ZnNi5 (space group Cmmm) by rVV10 => formation energy -0.1 eV/atom
Mg2ScAs2 (space group P-3m1) by vdW-DF-cx => density of states within about 0.2 eV of the Fermi level 0.446 states/eV per atom
ZnCd3S4 (space group P-43m) by vdW-DF3-opt1 => volume 24 Å³/atom
In2Sb2STe5, 2D sheet by GGA-PBEsol => formation energy -0.2 eV/atom
NiCoPt (space group P3m1, no. 156) by N12 => volume 12 Å³/atom
ZrTeSe4 (space group C2/m, no. 12), +1.5% biaxial strain in the (100) plane by LDA (remark: doubtful: the gap is so narrow that the bands may be inverted) => mean electron effective mass 0.08 m_e
Li5PSe (space group P4/mmm, no. 123) by HSE => mean electron effective mass 0.44 m_e
Ba2TlPCl2 (space group P-6m2), +4.5% biaxial strain in the (0001) plane by GGA-PBEsol => computed smallest direct gap 0.418 eV
AlMn3B4 (space group Pmmm, no. 47), +2% biaxial strain in the (001) plane by GGA-PBEsol => lattice constant a 2.851 Å, lattice constant b 2.975 Å, lattice constant c 8.003 Å, density 5.749 g/cm³, mean distance to the nearest neighbour 1.955 Å, shortest distance from B to its first shell of neighbours 1.722 Å
Au2SrBa3O (space group Cmme, no. 67) by r²SCAN (remark: doubtful: it includes the strain energy of another functional's geometry) => energy relative to the Immm order -2.445 meV/atom
Zn3Pt2Nd (space group P6/mmm, no. 191) by GGA-PBEsol (remark: doubtful) => density of states within about 0.2 eV of the Fermi level 1.368 states/eV per atom, spin polarisation near the Fermi level 67.24 %
InCo2Mn (space group Fm-3m, no. 225), on the lattice of MnCo2Al by PBEsol+SOC => net magnetic moment 1.0 μB/atom
Sn2HfS5Se (space group Cm, no. 8) by TM => computed band gap 0.7 eV
Sc2Si4O11 (space group P-1), at 1.5 GPa by r²SCAN+D3(BJ) (remark: doubtful) => hole mass (harmonic mean over directions) 5.656 m_e
Pb2Co (space group C2/m, no. 12) by r²SCAN (remark: doubtful) => formation energy 0.3 eV/atom
SnMnInTlI6 (space group R3, no. 146) by PBEsol+DMFT => computed band gap 2.3 eV